Simulation summary

Crystal & Space group & Case & Theory & Remark & Result \\
\hline
GdPt$_3$(111) & Pm$\bar{3}$m, No. 221 & 4.7 Å slab & PBE & - & DOS within ~0.2 eV of E$_F$ 1.057 states/eV per atom; spin polarization near E$_F$ -1.48 %; maximum site-projected spin moment 6.925 μ_B \\
S$_4$SnV & P2/m, No. 10 & - & PBE+D3(BJ) & - & DOS within ~0.2 eV of E$_F$ 0.444 states/eV per atom; spin polarization near E$_F$ 58.92 %; maximum site-projected spin moment 0.806 μ_B \\
ordered ReSi$_{0.5}$Ge$_{0.5}$(100) & P2$_1$, No. 4 & 9.6 Å slab & PBEsol+SOC & - & DOS within ~0.2 eV of E$_F$ 0.683 states/eV per atom \\
platinum digermanide(010) & Pnnm, No. 58 & 15.7 Å slab & PBEsol & - & DOS within ~0.2 eV of E$_F$ 0.454 states/eV per atom \\
CrB-type tantalum monoboride(001) & - & 6.3 Å slab & PBE & - & DOS within ~0.2 eV of E$_F$ 0.362 states/eV per atom \\
B19′ NiTi(010) & - & 11.9 Å slab & r²SCAN+rVV10 & - & DOS within ~0.2 eV of E$_F$ 0.848 states/eV per atom \\
LaSr & - & (11$\bar{2}$0)-cut slab, thickness ~8 Å, Ba replacing the outermost Sr atoms & PBEsol & - & DOS within ~0.2 eV of E$_F$ 1.865 states/eV per atom \\
In$_3$Ni$_2$ & P$\bar{3}$m1, No. 164 & - & PBE & - & DOS within ~0.2 eV of E$_F$ 0.336 states/eV per atom \\
AlCu & - & (110)-cut slab, thickness ~10 Å, Sn replacing the outermost Al atoms & PBE & - & DOS within ~0.2 eV of E$_F$ 0.303 states/eV per atom \\
MoS$_4$Sn & Cm, No. 8 & 2D form, 1L & r2SCAN & - & DOS within ~0.2 eV of E$_F$ 0.343 states/eV per atom \\
Bi$_2$CaMn(100) & P4/nmm, No. 129 & 4.6 Å slab & LDA & not the ground state & DOS within ~0.2 eV of E$_F$ 0.731 states/eV per atom; spin polarization near E$_F$ -39.54 %; maximum site-projected spin moment 4.176 μ_B \\
Ni2GaAs & Pmn21 & (100) surface, 5.2 Å film & PBE & - & DOS within ~0.2 eV of E$_F$ 0.685 states/eV per atom \\
N$_5$Sc$_4$Y(110) & I4/mmm, No. 139 & 6.9 Å slab & PBEsol & - & DOS within ~0.2 eV of E$_F$ 0.017 states/eV per atom \\
MoIr3 & Pm-3m & (111) surface, 4.4 Å film & PBE & - & DOS within ~0.2 eV of E$_F$ 0.991 states/eV per atom \\
O$_4$RuW(100) & Cmmm, No. 65 & 13.6 Å slab & PBE & - & DOS within ~0.2 eV of E$_F$ 0.591 states/eV per atom \\
PSnSr & - & (100)-cut slab, about 9 Å thick, orientation given in the ordered crystal's axes, with cadmium in place of the outermost tin & PBEsol & - & DOS within ~0.2 eV of E$_F$ 0.441 states/eV per atom \\